First-principles data

Compound	Space group	Functional	Remark	Result
monoclinic CdHgZn₂P₂BrCl	Cm, No. 8	PBEsol	-	average distance between Br and its 2 nearest neighbours 2.676 Å; average distance between Cl and its 2 nearest neighbours 2.545 Å
monoclinic NbAsBr	Cm, No. 8	PBE	doubtful: the cells may differ in a second way, such as a distortion that only some of them made, so their differences needn't come from the stated change	average distance between Br and its 2 nearest neighbours 2.666 Å